Calculated properties

formula; case; method; remark; lowest principal component of the activation elastic dipole tensor, transition state minus the orientation average of the ground state (positive if the crystal expands) [eV]; intermediate principal value of the saddle-point elastic dipole tensor relative to the orientation-averaged ground state (positive = expansive) [eV]; largest principal value of the saddle-point elastic dipole tensor relative to the orientationally averaged ground-state dipole tensor (positive for lattice expansion) [eV]
fluorite calcium difluoride; Ca-vacancy-assisted migration of Ca-site Mg, path: the lowest for long-range travel, charge -2; r2SCAN; not checked against measurements; -2.2; 8.2; 14.1